DFT results

r²SCAN+SOC predicts that GaCsSe2 (space group C2/c, monoclinic) (remark: doubtful) has an electron band mass of 0.73 m0.
DFT-HSE06 gives a film, in (0001) orientation, of Al3Cr (approximately 9 Å thick, with Ga on the outermost Al sites) a net magnetic moment μ of 0.8 Bohr magnetons per atom.
DFT-HSE06 gives a neutral Pd vacancy (VPd) (next to 2 Al and 10 Pd) in AlPd7 (space group Fm-3m, cubic) (Al-rich case, periodic cell with 32 atoms) (remark: doubtful: it includes the strain energy of another functional's geometry) an E_f of 0.8 eV.
DFT (LDA) gives IrAgBi2O8 (space group P2/m) an average DOS within approximately ±0.4 eV of the Fermi level of 0.457 states/eV per atom.
DFT (LDA) predicts that a Fe substitutional on Ni (FeNi) in Al3CuNi (space group P3m1, trigonal) (25% Fe doping) has an average DOS within approximately ±0.4 eV of the Fermi level of 0.272 states/eV per atom.
DFT-HSE06 gives a Zn substitutional on Au (ZnAu) (next to 5 Au and 6 Cu) in Cu5Au6 (space group Immm, orthorhombic) (1 out of 18) an average DOS within approximately ±0.4 eV of the Fermi level of 0.227 states/eV per atom.
HISS predicts that YLaPS (space group R3m, rhombohedral) has an average DOS within approximately ±0.4 eV of the Fermi level of 0.292 states/eV per atom.
PET-OMat-S (machine-learned potential) predicts that a neutral Ni vacancy (VNi) (site 2 of 2) in Ni3RuSi8 (space group Fmmm, orthorhombic) (24-atom cell, chemical potentials of the pure elements) has an E_f of 2.2 eV.
DFT (LDA) gives a neutral Ga vacancy (VGa) (site 1 of 2) in GaInN2 (space group Amm2, orthorhombic) (supercell of 32 atoms) a net magnetic moment of the simulation cell (spin only) of 2.935 μB and a largest single-site spin moment (m_max) of 0.761 μB.
DFT-r2SCAN gives the Ag4RhSc5 (101) surface (space group P4/mmm, tetragonal) (thickness t = 13.0 Å) a WF of 3.4 eV.
DFT-r2SCAN predicts that Zn3La5 (space group P4/mmm, tetragonal) has an average DOS within approximately ±0.4 eV of the Fermi level of 1.021 states/eV per atom.
DFT-PBEsol predicts that Ru2SrBaO6 (space group I-42m, tetragonal) has a calculated bandgap of 0.0 eV.